Computed values

With PBEsol, we obtain for Ba2GeO4 (I4/mmm) an absorption edge at α = 10 μm⁻¹ of 3.923 eV, a reflectance at 589 nm of 15.36 %, a n(589 nm) of 2.289, an imaginary refractive index (589 nm) of 0.000 and a n(193 nm) of 2.596. Experiment gives Ba2GeO4 (orthorhombic, Pnma) a refractive index of 1.87 (at 589 nm, greatest principal value).
Calculations on ScGe3O6H3 (R3m) with PBEsol yield an enthalpy of formation of -1.39 eV atom⁻¹.
With HSE06, we obtain for VRh3 (Pm-3m) (+1.6% biaxial strain in the (001) plane) (remark: doubtful: the average over energy may be far from the value at the Fermi level itself, and can even change the other way) a density of states N(E) averaged over approximately E_F ± 0.2 eV of 0.367 states/eV per atom.
Calculations on Y2Pt3PdSn2 (P3m1) with rev-vdW-DF2 yield a density of states N(E) averaged over approximately E_F ± 0.2 eV of 0.449 states/eV per atom.
Calculations on Ca4Se3 (R-3m) (+1% biaxial strain in the (11-20) plane) with r2SCAN yield an atomic volume of 29.5 Å3/atom.
With PBEsol, we obtain for Ga2CrTeO8 (Cmmm) ((001) in-plane biaxial strain of +2.4%) a theoretical bandgap of 0.00 eV.
Calculations on Zr2TaMn3 (P4/mmm) (uniaxial [001] strain of +0.8%) with optPBE-vdW (remark: doubtful) yield a near-E_F spin polarization of -37.14 %, a strain energy E_s of -2.094 meV atom⁻¹ and a uniaxial stress σ (positive in tension) of 2.058 GPa.
With WC, we obtain for CaSn2 (R-3m) a density of states N(E) averaged over approximately E_F ± 0.2 eV of 0.215 states/eV per atom and an avg. Fermi velocity v_F of 4.747 10⁵ m/s.